At the DFT (PBEsol) level, Va<sub>Mo</sub> (q = 0) in MoB<sub>4</sub> [Immm] (B-rich case, periodic cell with 40 atoms) shows a formation energy E<sub>f</sub> of 4.24 eV.
At the DFT (PBE) level, the Ga<sub>4</sub>C<sub>3</sub>(11-20) surface [R-3m] (5.1-Å-thick slab) (remark: doubtful: it includes the strain energy of another functional's geometry) shows a surface energy per unit area of 1.33 J/m2.
According to AM05, the Cr(1 1 1) surface [Im-3m] (6.5-Å-thick slab) has a vacuum work function of 3.87 eV. Experiment gives Cr (A2 (bcc), Im-3m) a work function of 4.37 eV (photoelectric).
According to rev-vdW-DF2, a sheet of VCrCl6 [R3] (2 layers) has a cleavage energy E<sub>cl</sub> of 0.23 J/m2.